Calculated properties

orthorhombic perovskite MgTiO3 [Pnma] / MACE-MPA-0 (machine-learned potential) / formation energy -3.03 eV/atom; vs measured: MgTiO3 (R-3): formation enthalpy = -1576.2 kJ/mol
Y2PTe2S [P-3m1] / LDA / mean density of states in a window of roughly ±0.2 eV centred on E_F 1.081 states/eV per atom
Mn5FeSi2 [Amm2] / r2SCAN / average volume per atom 12.5 Å³/atom
YBi2O4Cl [P4/mmm] / HSE06@PBE / calculated min. direct gap 2.814 eV